Relaxed structures from a DFT study of interstitial O near the interface of Al2O3 on GaN(0001)

They can include metastable forms and reference structures, such as a clean host or a free molecule. Learned potentials proposed many of the starting structures, and made any amorphous part.

A periodic cell (Al52Ga75H4N75O80, charge +2, net moment 2 μB), relaxed in HSE06:
286
Lattice="11.4785 0 0 -0.4415 11.47 0 -0.3313 -0.3754 23.6772" pbc="T T T"
N 0.799 10.084 0.021
N 2.519 4.013 0.062
N 10.916 4.797 0.103
N 6.974 8.549 0.149
N 6.548 0.197 0.219
N 0.356 1.684 0.171
N 4.764 6.272 0.182
N 1.682 7.064 0.238
N 3.914 9.37 0.169
Ga 7.377 3.645 0.328
O 7.838 5.503 0.325
N 10.031 7.816 0.287
N 9.173 10.883 0.251
Ga 5.157 1.499 0.662
Ga 2.17 2.2 0.69
Ga 10.502 2.999 0.729
Ga 2.551 10.633 0.722
Ga 8.325 0.726 0.801
Ga 4.291 4.487 0.751
Ga 1.214 5.249 0.781
Ga 6.492 6.821 0.848
Ga 3.47 7.591 0.812
Ga 0.345 8.365 0.82
Ga 5.667 9.852 0.812
Ga 10.981 11.336 0.78
Ga 9.627 6.022 0.864
Ga 8.692 9.094 0.881
N 7.741 3.384 2.278
N 8.32 0.631 2.738
N 5.185 1.489 2.662
N 2.137 2.217 2.662
N 10.578 2.965 2.689
N 4.211 4.549 2.712
N 1.176 5.293 2.724
N 3.418 7.593 2.748
N 5.631 9.918 2.746
N 2.54 10.636 2.688
N 10.966 11.377 2.724
N 9.594 6.033 2.788
N 6.477 6.906 2.772
N 0.35 8.347 2.753
N 8.723 9.08 2.801
N 7.025 4.111 3.01
Ga 3.425 0.928 3.343
Ga 6.514 0.231 3.37
Ga 0.411 1.681 3.356
Ga 8.949 2.29 3.412
Ga 2.468 4.009 3.366
Ga 10.925 4.752 3.412
Ga 4.72 6.315 3.392
Ga 1.659 7.062 3.394
Ga 10.083 7.837 3.414
Ga 6.934 8.676 3.432
Ga 3.863 9.383 3.372
Ga 0.806 10.12 3.398
Ga 9.212 10.846 3.398
Ga 5.34 3.216 3.472
Ga 7.844 5.813 3.515
N 6.514 0.214 5.311
N 3.418 0.95 5.296
N 0.343 1.706 5.306
N 8.737 2.487 5.3
N 2.517 4.003 5.317
N 10.927 4.765 5.348
N 4.746 6.312 5.329
N 1.654 7.058 5.336
N 10.061 7.83 5.349
N 3.863 9.378 5.317
N 0.782 10.12 5.335
N 9.184 10.898 5.338
N 5.586 3.239 5.361
N 7.844 5.587 5.393
N 6.959 8.627 5.36
Ga 7.389 3.766 5.935
Ga 11.391 -0.072 5.998
Ga 8.282 0.687 5.977
Ga 5.168 1.444 5.99
Ga 2.098 2.215 5.983
Ga 10.517 2.979 5.997
Ga 4.271 4.54 5.978
Ga 1.212 5.282 6.005
Ga 9.627 6.055 6.017
Ga 6.496 6.851 6.006
Ga 3.415 7.595 5.966
Ga 0.346 8.343 6
Ga 8.743 9.114 5.996
Ga 5.622 9.902 5.975
Ga 2.537 10.643 5.981
N -0.077 -0.082 7.944
N 8.291 0.685 7.912
N 5.169 1.459 7.913
N 2.092 2.213 7.931
N 10.516 2.965 7.937
N 7.409 3.755 7.877
N 4.299 4.534 7.895
N 9.61 6.039 7.94
N 6.527 6.84 7.923
N 3.418 7.594 7.904
N 0.344 8.329 7.942
N 8.762 9.108 7.931
N 5.627 9.902 7.91
N 2.528 10.643 7.92
N 1.212 5.275 7.962
Ga 8.732 2.472 8.536
Ga 5.63 3.251 8.505
Ga 4.754 6.323 8.513
Ga 6.974 8.642 8.533
Ga 3.858 9.382 8.549
Ga 6.511 0.217 8.571
Ga 3.413 0.943 8.593
Ga 0.347 1.679 8.633
Ga 2.56 3.989 8.558
Ga 10.904 4.761 8.593
Ga 7.836 5.543 8.559
Ga 1.672 7.072 8.585
Ga 10.066 7.81 8.6
Ga 0.788 10.098 8.619
Ga 9.195 10.897 8.587
N 5.631 3.267 10.423
N 4.777 6.333 10.423
N 6.493 0.26 10.508
N 3.394 0.936 10.536
N 8.741 2.474 10.461
N 2.598 3.983 10.506
N 7.812 5.544 10.511
N 10.071 7.77 10.541
N 6.99 8.681 10.454
N 3.853 9.389 10.481
N 9.217 10.902 10.527
N 0.345 1.645 10.618
N 10.879 4.755 10.554
N 1.699 7.042 10.558
N 0.802 10.031 10.575
Ga 7.391 3.732 11.042
Ga 1.227 5.228 11.001
Ga 10.475 2.939 11.133
Ga 4.376 4.565 11.07
Ga 6.512 6.88 11.068
Ga 3.489 7.602 11.091
Ga 8.774 9.125 11.095
Ga 5.634 9.933 11.063
Ga 8.285 0.695 11.167
Ga 5.146 1.53 11.156
Ga 2.12 2.222 11.202
Ga 2.538 10.625 11.206
Ga 9.534 6.033 11.259
Ga 0.341 8.249 11.251
Ga -0.508 11.282 11.297
H 8.347 0.689 12.707
O 1.122 5.031 12.826
O 6.592 7.391 12.83
O 4.793 1.927 12.925
O 7.318 3.363 12.854
O 4.778 4.778 12.91
O 3.89 7.513 12.887
O 9.083 8.973 12.918
O 5.344 9.995 12.875
O 1.824 2.452 13.041
O 10.401 3.002 13.062
O 9.039 6.144 13.112
O -0.239 10.714 13.091
O 2.564 10.841 13.088
O 0.241 7.859 13.154
Al 8.151 7.678 13.648
Al 5.603 3.294 13.716
Al 0.509 3.596 13.772
Al 5.306 8.383 13.798
Al 8.729 2.88 13.854
Al 4.045 6.074 13.906
Al 0.861 6.384 13.918
Al 4.173 10.884 13.925
Al 10.583 9.203 14.055
Al 1.141 11.137 14.298
Al 2.827 2.387 14.514
O 8.673 1.328 14.761
O -0.275 5.233 14.791
O 2.444 6.197 14.754
O 6.979 8.619 14.843
Al 9.357 5.733 14.873
O 5.533 0.461 14.997
O 4.105 3.572 14.96
O 4.257 9.415 14.964
O 8.982 4.017 15.135
O 5.094 6.86 15.057
O 9.667 7.622 15.075
O 3.037 0.744 15.222
O 0.428 0.783 15.175
O 6.658 2.955 15.188
O 0.734 9.629 15.225
O 9.462 10.236 15.217
Al 10.158 0.489 15.366
O 1.342 3.154 15.361
Al 7.026 1.162 15.569
O 7.552 5.944 15.642
Al 7.974 9.636 15.924
Al 6.52 7.318 16.103
Al 7.474 4.21 16.217
Al 4.506 0.826 16.476
Al 2.439 6.476 16.5
O 7.258 11.083 16.539
Al 0.628 1.959 16.626
Al -0.12 5.025 16.578
Al 4.086 9.146 16.647
Al 4.315 3.938 16.668
O 10.35 1.391 16.866
O 9.771 5.816 16.905
O 0.776 6.44 16.912
O 2.601 8.201 16.852
Al 1.008 9.106 16.873
Al 9.646 7.607 16.96
O 7.998 8.269 17.064
O 6.147 1.428 17.188
O 3.811 2.354 17.259
O 5.902 4.505 17.256
O 5.351 8.056 17.344
O 3.239 5.189 17.411
O 10.806 8.872 17.413
O -0.033 3.533 17.506
O 3.987 10.741 17.453
O 8.515 3.805 17.715
Al 9.564 2.447 18
Al 7.141 0.349 18.051
O 1.525 1.416 18.148
O 1.576 9.85 18.47
Al 9.105 5.359 18.57
O 8.483 1.179 18.742
Al 3.214 2.29 18.907
Al 5.843 4.641 19.021
O 9.709 7.195 18.966
Al 5.085 7.68 19.05
Al 10.291 9.285 19.075
Al 1.543 -0.039 19.208
O 5.92 10.773 19.242
O 8.701 10.095 19.343
Al 4.097 10.645 19.339
O -0.616 11.004 19.273
Al 0.29 3.46 19.376
O 2.116 3.677 19.368
Al 2.94 5.307 19.359
O 4.664 6.009 19.393
O 3.76 8.804 19.439
O 10.534 2.194 19.509
O 10.683 4.943 19.454
O 7.493 5.245 19.498
O 1.684 6.626 19.47
Al 9.865 0.467 19.617
O 3.398 0.598 19.595
O 4.8 3.315 19.636
Al 1.951 8.432 19.636
Al -0.191 6.657 19.784
Al 7.128 9.663 19.847
O 6.512 8.067 19.947
O 0.118 8.492 20.06
O 1.582 -0.289 21.13
O 9.325 0.59 21.348
O 6.739 2.152 21.326
O 0.52 3.63 21.317
O 3.101 5.112 21.301
Al 7.612 5.159 21.261
O 3.986 10.625 21.317
O 3.412 2.287 21.532
Al 5.214 2.97 21.456
O 8.908 3.925 21.544
O 10.784 6.324 21.538
O 2.04 8.641 21.46
O 5.891 4.802 21.587
O 7.263 9.721 21.624
Al 3.172 0.456 21.65
O 10.033 9.225 21.74
Al 0.482 9.576 21.743
Al 8.389 2.108 21.758
Al 2.235 3.641 21.837
O 8.006 6.835 21.755
O 4.838 7.635 21.75
Al 10.593 4.545 21.88
Al 6.63 8.049 21.881
Al 4.513 5.894 21.989
Al 3.666 9.003 21.982
Al 9.624 7.503 22.134
Al 8.784 10.453 22.105
H 0.016 1.278 22.829
H 6.229 -0.21 22.876
H 1.351 6.725 22.897
N 3.104 0.522 23.641
N 8.479 2.053 23.637
N 5.237 2.891 23.611

A periodic cell (Al52Ga75H4N75O80, charge +2, net moment 2 μB), relaxed in HSE06:
286
Lattice="11.4785 0 0 -0.4415 11.47 0 -0.3313 -0.3754 23.6772" pbc="T T T"
N 8.74 2.502 0.048
N 0.793 10.11 0.019
N 2.524 4.022 0.067
N 10.927 4.808 0.096
O 7.882 5.618 0.056
N 6.975 8.585 0.131
N 6.541 0.209 0.222
N 0.325 1.716 0.189
N 4.768 6.278 0.167
N 1.685 7.075 0.234
N 3.909 9.38 0.166
Ga 7.334 3.785 0.309
N 10.042 7.865 0.26
N 9.157 10.925 0.258
Ga 5.146 1.499 0.654
Ga 2.154 2.209 0.69
Ga 4.3 4.488 0.746
Ga 2.546 10.642 0.719
Ga 8.302 0.759 0.831
Ga 10.467 3.031 0.76
Ga 1.221 5.257 0.779
Ga 9.655 6.068 0.806
Ga 6.501 6.852 0.793
Ga 3.476 7.595 0.805
Ga 0.355 8.386 0.81
Ga 5.661 9.864 0.807
Ga 10.97 11.357 0.785
Ga 8.693 9.123 0.868
N 7.493 4.237 2.239
N 5.135 1.402 2.649
N 2.116 2.211 2.663
N 10.494 2.975 2.719
N 4.305 4.492 2.715
N 1.211 5.271 2.723
N 9.665 6.075 2.734
N 6.507 6.881 2.725
N 3.44 7.561 2.74
N 0.373 8.347 2.743
N 5.635 9.885 2.742
N 2.532 10.607 2.685
N 10.96 11.381 2.729
N 8.307 0.628 2.761
N 8.732 9.082 2.789
N 7.292 3.265 3.011
Ga 3.39 0.897 3.343
Ga 6.501 0.193 3.374
Ga 0.38 1.695 3.36
Ga 2.515 3.992 3.362
Ga 10.942 4.753 3.403
Ga 7.911 5.8 3.404
Ga 4.755 6.283 3.374
Ga 1.675 7.051 3.387
Ga 10.107 7.854 3.4
Ga 6.948 8.652 3.416
Ga 3.864 9.359 3.366
Ga 0.802 10.117 3.399
Ga 9.207 10.844 3.401
Ga 8.904 2.265 3.518
Ga 5.381 3.103 3.469
N 6.52 0.186 5.316
N 3.419 0.928 5.297
N 0.351 1.692 5.311
N 2.532 3.986 5.313
N 10.938 4.745 5.34
N 7.848 5.52 5.285
N 4.759 6.288 5.311
N 1.663 7.042 5.329
N 10.066 7.806 5.335
N 6.969 8.594 5.344
N 3.867 9.357 5.311
N 0.783 10.104 5.336
N 9.19 10.873 5.342
N 8.771 2.434 5.4
N 5.597 3.21 5.359
Ga 7.402 3.724 5.936
Ga -0.083 -0.087 6.002
Ga 8.287 0.642 6.012
Ga 5.171 1.414 5.995
Ga 2.107 2.199 5.983
Ga 10.541 2.963 6.026
Ga 4.288 4.516 5.967
Ga 1.223 5.266 5.997
Ga 9.623 6.025 5.984
Ga 6.519 6.805 5.965
Ga 3.428 7.572 5.955
Ga 0.351 8.322 5.996
Ga 8.752 9.088 5.989
Ga 5.628 9.87 5.97
Ga 2.54 10.621 5.982
N -0.071 -0.096 7.947
N 8.293 0.658 7.938
N 5.175 1.439 7.917
N 2.1 2.199 7.932
N 7.415 3.74 7.877
N 4.307 4.516 7.887
N 9.608 6.019 7.914
N 6.543 6.812 7.89
N 3.428 7.575 7.894
N 0.35 8.311 7.937
N 8.769 9.089 7.924
N 5.633 9.879 7.906
N 2.534 10.626 7.92
N 10.531 2.953 7.959
N 1.218 5.261 7.955
Ga 8.739 2.453 8.539
Ga 5.636 3.234 8.504
Ga 4.768 6.306 8.499
Ga 6.981 8.616 8.521
Ga 3.863 9.363 8.545
Ga 6.512 0.194 8.58
Ga 3.417 0.927 8.596
Ga 0.357 1.664 8.644
Ga 2.567 3.976 8.555
Ga 10.91 4.752 8.592
Ga 7.843 5.525 8.558
Ga 1.681 7.057 8.579
Ga 10.07 7.788 8.59
Ga 0.793 10.082 8.619
Ga 9.203 10.874 8.594
N 5.636 3.256 10.421
N 4.787 6.324 10.41
N 6.995 8.666 10.443
N 6.494 0.248 10.514
N 3.398 0.927 10.54
N 8.745 2.461 10.465
N 2.603 3.975 10.504
N 7.818 5.534 10.509
N 10.075 7.756 10.533
N 3.857 9.377 10.478
N 9.224 10.888 10.53
N 0.351 1.636 10.626
N 10.882 4.749 10.553
N 1.704 7.031 10.553
N 0.807 10.02 10.576
Ga 7.396 3.721 11.041
Ga 1.231 5.22 11.001
Ga 10.479 2.932 11.135
Ga 4.382 4.558 11.064
Ga 6.517 6.869 11.068
Ga 3.495 7.589 11.085
Ga 8.779 9.111 11.09
Ga 5.638 9.919 11.061
Ga 8.289 0.68 11.17
Ga 5.15 1.523 11.162
Ga 2.127 2.215 11.209
Ga 0.345 8.239 11.247
Ga 2.542 10.614 11.209
Ga 9.538 6.024 11.264
Ga -0.504 11.273 11.3
H 8.348 0.664 12.709
O 1.121 5.036 12.828
O 6.595 7.39 12.827
O 4.794 1.941 12.926
O 7.322 3.368 12.857
O 4.781 4.783 12.904
O 3.891 7.505 12.882
O 9.086 8.971 12.914
O 5.343 9.988 12.871
O 1.829 2.46 13.045
O 10.401 3.01 13.065
O 9.041 6.146 13.116
O -0.236 10.718 13.093
O 2.567 10.844 13.091
O 0.241 7.863 13.152
Al 5.605 3.307 13.717
Al 8.152 7.682 13.651
Al 0.51 3.602 13.775
Al 5.305 8.378 13.797
Al 8.732 2.896 13.861
Al 4.042 6.069 13.909
Al 0.858 6.39 13.92
Al 4.178 10.881 13.923
Al 10.582 9.211 14.056
Al 1.141 11.147 14.301
Al 2.831 2.404 14.52
O 8.667 1.339 14.755
O -0.278 5.245 14.798
O 2.44 6.206 14.756
O 6.977 8.625 14.842
Al 9.355 5.744 14.882
O 5.532 0.467 14.993
O 4.106 3.599 14.966
O 4.257 9.415 14.962
O 8.982 4.027 15.148
O 5.094 6.861 15.055
O 9.664 7.631 15.082
O 0.425 0.792 15.177
O 3.035 0.76 15.224
O 6.653 2.975 15.195
O 0.728 9.637 15.226
O 9.456 10.248 15.211
Al 10.153 0.502 15.366
O 1.342 3.164 15.361
Al 7.023 1.175 15.564
O 7.551 5.956 15.643
Al 7.969 9.647 15.922
Al 6.516 7.328 16.105
Al 7.472 4.225 16.232
Al 4.503 0.841 16.472
Al 2.434 6.493 16.501
O 7.259 11.098 16.538
Al 0.624 1.977 16.624
Al -0.13 5.048 16.587
Al 4.079 9.159 16.646
Al 4.327 3.96 16.679
O 10.343 1.42 16.856
O 9.762 5.83 16.922
O 0.77 6.464 16.915
O 2.594 8.218 16.854
Al 0.997 9.117 16.875
Al 9.638 7.62 16.974
O 7.99 8.284 17.067
O 6.144 1.443 17.18
O 3.814 2.373 17.256
O 5.909 4.527 17.284
O 5.341 8.065 17.341
O 3.242 5.213 17.414
O 10.793 8.894 17.419
O 3.98 10.756 17.448
O -0.033 3.555 17.508
O 8.508 3.826 17.732
Al 7.143 0.373 18.047
Al 9.562 2.468 18.002
O 1.522 1.436 18.143
O 1.564 9.869 18.469
Al 9.094 5.375 18.601
O 8.483 1.2 18.744
Al 3.218 2.31 18.905
O 9.705 7.21 18.973
Al 5.075 7.699 19.049
Al 5.859 4.657 19.06
Al 10.286 9.32 19.081
Al 1.537 -0.015 19.204
O 5.911 10.808 19.237
Al 4.092 10.665 19.334
O -0.624 11.037 19.28
Al 0.295 3.476 19.374
O 2.119 3.696 19.36
Al 2.936 5.327 19.357
O 4.662 6.028 19.409
O 3.751 8.824 19.436
O 8.696 10.13 19.356
O 10.538 2.215 19.506
O 10.684 4.957 19.472
O 1.68 6.649 19.469
Al 9.86 0.504 19.638
O 3.394 0.616 19.591
O 4.799 3.323 19.638
O 7.504 5.253 19.559
Al 1.943 8.455 19.637
Al -0.193 6.676 19.785
Al 7.118 9.703 19.844
O 6.496 8.113 19.938
O 0.108 8.514 20.064
O 1.577 -0.264 21.126
O 6.732 2.161 21.345
O 0.527 3.638 21.315
O 3.085 5.131 21.299
O 3.981 10.643 21.316
O 9.32 0.645 21.38
Al 7.614 5.2 21.354
O 3.407 2.3 21.53
Al 5.207 2.978 21.455
O 10.786 6.347 21.542
O 2.033 8.666 21.459
Al 3.166 0.472 21.647
O 8.914 3.933 21.564
O 5.871 4.811 21.573
O 7.249 9.772 21.62
O 8.02 6.918 21.704
O 4.835 7.656 21.748
O 10.031 9.281 21.734
Al 0.477 9.608 21.741
Al 8.369 2.146 21.812
Al 2.235 3.654 21.84
Al 10.6 4.559 21.865
Al 6.628 8.093 21.863
Al 4.503 5.912 21.968
Al 3.661 9.021 21.978
Al 9.633 7.552 22.107
Al 8.77 10.495 22.112
H -0.024 1.32 22.847
H 6.242 -0.2 22.879
H 1.351 6.731 22.893
N 3.088 0.534 23.636
N 5.227 2.897 23.602

A periodic cell (Al52Ga75H4N75O80, charge +1, net moment 1 μB), relaxed in HSE06:
286
Lattice="11.4785 0 0 -0.4415 11.47 0 -0.3313 -0.3754 23.6772" pbc="T T T"
N 0.798 10.075 0.025
N 2.507 4.01 0.059
N 10.913 4.793 0.113
N 6.55 0.193 0.222
N 0.359 1.675 0.173
N 4.763 6.271 0.183
N 1.682 7.061 0.245
N 6.972 8.537 0.155
N 3.915 9.368 0.175
O 7.829 5.484 0.283
N 10.026 7.8 0.297
N 9.173 10.873 0.259
Ga 7.36 3.578 0.426
Ga 5.159 1.499 0.666
Ga 2.168 2.195 0.695
Ga 10.498 2.991 0.742
Ga 4.283 4.484 0.75
Ga 2.55 10.63 0.73
Ga 8.328 0.731 0.818
Ga 1.207 5.246 0.792
Ga 3.473 7.588 0.822
Ga 0.339 8.354 0.83
Ga 5.673 9.848 0.821
Ga 10.98 11.331 0.788
Ga 9.599 5.997 0.879
Ga 6.504 6.795 0.86
Ga 8.691 9.085 0.89
N 7.758 3.339 2.249
N 8.343 0.634 2.748
N 5.184 1.499 2.657
N 2.148 2.212 2.663
N 10.635 2.958 2.694
N 4.162 4.568 2.7
N 1.17 5.302 2.73
N 2.545 10.639 2.693
N 10.976 11.37 2.729
N 9.583 6.025 2.801
N 6.488 6.896 2.783
N 3.421 7.602 2.754
N 0.348 8.343 2.761
N 8.729 9.081 2.809
N 5.642 9.924 2.753
N 7.006 4.117 3.024
Ga 3.442 0.939 3.342
Ga 6.53 0.255 3.357
Ga 0.425 1.675 3.36
Ga 8.94 2.36 3.356
Ga 5.376 3.269 3.411
Ga 2.458 4.009 3.365
Ga 10.922 4.75 3.409
Ga 4.725 6.311 3.383
Ga 1.663 7.064 3.396
Ga 10.073 7.822 3.417
Ga 6.94 8.663 3.432
Ga 3.874 9.39 3.373
Ga 0.811 10.117 3.4
Ga 9.216 10.854 3.401
Ga 7.83 5.726 3.537
N 6.519 0.226 5.306
N 3.421 0.953 5.299
N 0.352 1.706 5.314
N 8.747 2.501 5.28
N 5.58 3.25 5.341
N 2.514 4.007 5.322
N 4.749 6.318 5.329
N 1.659 7.063 5.341
N 3.869 9.384 5.321
N 0.789 10.123 5.34
N 9.191 10.902 5.344
N 10.93 4.773 5.353
N 7.853 5.613 5.437
N 10.068 7.837 5.356
N 6.962 8.638 5.365
Ga 7.388 3.777 5.901
Ga -0.082 -0.068 5.996
Ga 8.291 0.708 5.954
Ga 5.175 1.464 5.97
Ga 2.103 2.219 5.981
Ga 10.514 2.982 5.983
Ga 4.277 4.541 5.964
Ga 1.213 5.285 6.002
Ga 9.631 6.064 6.022
Ga 6.5 6.862 6.008
Ga 3.422 7.599 5.961
Ga 0.35 8.347 5.999
Ga 8.746 9.12 5.993
Ga 5.63 9.917 5.967
Ga 2.543 10.65 5.978
N -0.073 -0.078 7.946
N 8.295 0.693 7.902
N 5.172 1.467 7.905
N 2.096 2.218 7.934
N 10.52 2.97 7.934
N 7.41 3.759 7.867
N 4.301 4.54 7.891
N 6.525 6.85 7.932
N 3.42 7.6 7.905
N 0.348 8.334 7.945
N 8.764 9.113 7.935
N 5.63 9.911 7.909
N 2.531 10.649 7.922
N 1.215 5.281 7.966
N 9.617 6.046 7.951
Ga 8.732 2.48 8.523
Ga 5.635 3.258 8.493
Ga 7.837 5.545 8.546
Ga 4.755 6.327 8.509
Ga 6.976 8.649 8.53
Ga 3.863 9.388 8.543
Ga 6.516 0.227 8.557
Ga 3.419 0.949 8.586
Ga 0.348 1.685 8.626
Ga 2.564 3.994 8.552
Ga 10.907 4.763 8.59
Ga 1.675 7.077 8.582
Ga 10.069 7.816 8.6
Ga 0.792 10.104 8.616
Ga 9.195 10.905 8.578
N 5.632 3.272 10.418
N 4.777 6.336 10.423
N 6.496 0.266 10.501
N 3.397 0.94 10.534
N 8.742 2.479 10.455
N 2.6 3.987 10.506
N 7.813 5.548 10.507
N 10.073 7.775 10.545
N 6.992 8.688 10.455
N 3.856 9.393 10.48
N 9.219 10.907 10.524
N 0.346 1.649 10.618
N 10.88 4.758 10.555
N 1.7 7.045 10.561
N 0.805 10.035 10.577
Ga 7.392 3.736 11.036
Ga 1.228 5.231 10.999
Ga 5.15 1.536 11.15
Ga 10.475 2.942 11.129
Ga 4.378 4.568 11.066
Ga 6.514 6.885 11.06
Ga 3.491 7.606 11.088
Ga 8.776 9.131 11.091
Ga 5.636 9.941 11.059
Ga 8.287 0.701 11.158
Ga 2.122 2.226 11.198
Ga 2.541 10.63 11.203
Ga 9.534 6.035 11.255
Ga 0.343 8.253 11.251
Ga -0.507 11.286 11.293
H 8.347 0.696 12.7
O 1.118 5.031 12.826
O 6.592 7.392 12.826
O 4.799 1.925 12.923
O 7.316 3.367 12.853
O 4.772 4.777 12.913
O 3.89 7.518 12.886
O 9.082 8.976 12.918
O 5.345 9.999 12.873
O 1.828 2.454 13.039
O 10.399 3 13.063
O 9.038 6.145 13.113
O -0.24 10.714 13.089
O 2.565 10.842 13.088
O 0.239 7.859 13.158
Al 8.151 7.679 13.645
Al 5.601 3.294 13.717
Al 0.509 3.594 13.771
Al 5.308 8.386 13.795
Al 8.726 2.881 13.853
Al 4.043 6.078 13.902
Al 0.855 6.381 13.92
Al 4.174 10.887 13.925
Al 10.582 9.204 14.054
Al 1.14 11.136 14.297
Al 2.827 2.387 14.516
O 2.443 6.196 14.749
O 8.668 1.326 14.758
O -0.279 5.23 14.794
O 6.979 8.619 14.841
Al 9.352 5.733 14.876
O 5.529 0.464 15
O 4.109 3.564 14.969
O 4.26 9.417 14.963
O 8.976 4.017 15.136
O 5.094 6.862 15.054
O 9.662 7.621 15.077
O 3.034 0.744 15.223
O 0.427 0.783 15.17
O 6.657 2.955 15.19
O 0.73 9.629 15.226
O 9.46 10.238 15.215
Al 10.157 0.491 15.361
O 1.344 3.151 15.358
Al 7.024 1.162 15.572
O 7.544 5.94 15.646
Al 7.974 9.634 15.923
Al 6.517 7.319 16.103
Al 7.469 4.208 16.226
Al 4.502 0.827 16.483
Al 2.436 6.476 16.497
O 7.252 11.079 16.536
Al 0.629 1.959 16.628
Al -0.128 5.029 16.584
Al 4.085 9.146 16.647
Al 4.316 3.934 16.68
O 2.6 8.201 16.842
O 10.347 1.396 16.856
O 9.762 5.815 16.906
O 0.77 6.45 16.898
Al 1.003 9.1 16.873
Al 9.641 7.605 16.968
O 7.993 8.266 17.061
O 6.147 1.425 17.19
O 3.809 2.35 17.271
O 5.902 4.497 17.275
O 5.348 8.053 17.343
O 3.234 5.189 17.405
O 10.799 8.873 17.412
O -0.03 3.532 17.499
O 3.987 10.739 17.452
O 8.514 3.803 17.716
Al 9.563 2.444 17.999
Al 7.14 0.342 18.053
O 1.518 1.408 18.143
O 1.571 9.844 18.467
Al 9.098 5.356 18.58
O 8.486 1.172 18.732
Al 3.234 2.296 18.934
Al 5.844 4.635 19.049
O 9.705 7.199 18.963
Al 5.082 7.677 19.052
Al 10.286 9.281 19.08
Al 1.54 -0.042 19.206
O 5.918 10.768 19.243
O 8.694 10.089 19.332
Al 4.095 10.64 19.345
O -0.62 11 19.271
Al 0.288 3.462 19.376
O 2.113 3.678 19.358
O 10.689 4.949 19.43
Al 2.936 5.305 19.364
O 4.658 6.007 19.385
O 3.755 8.8 19.428
O 10.536 2.191 19.502
O 7.498 5.235 19.52
O 1.68 6.625 19.464
Al 9.863 0.463 19.619
O 3.395 0.589 19.589
O 4.79 3.309 19.645
Al 1.948 8.431 19.64
Al -0.196 6.654 19.788
O 6.509 8.064 19.945
Al 7.127 9.658 19.854
O 0.116 8.487 20.061
O 1.578 -0.299 21.127
O 9.318 0.579 21.341
O 6.738 2.145 21.3
O 0.514 3.636 21.309
O 3.093 5.112 21.3
Al 7.609 5.145 21.298
O 3.979 10.617 21.314
O 3.388 2.279 21.514
Al 5.217 2.963 21.488
O 8.916 3.917 21.539
O 10.775 6.315 21.536
O 2.04 8.636 21.46
O 5.876 4.803 21.565
O 7.263 9.714 21.627
Al 3.163 0.449 21.659
O 4.833 7.633 21.746
O 10.029 9.217 21.74
Al 8.381 2.105 21.77
Al 2.226 3.639 21.843
O 8.003 6.834 21.754
Al 0.479 9.569 21.752
Al 10.589 4.537 21.904
Al 6.628 8.042 21.892
Al 4.506 5.891 21.996
Al 3.664 9 21.994
Al 9.62 7.495 22.148
Al 8.781 10.451 22.118
H 0.015 1.268 22.832
H 6.239 -0.215 22.879
H 1.353 6.721 22.904
N 3.102 0.516 23.639
N 8.496 2.032 23.626
N 5.218 2.887 23.58
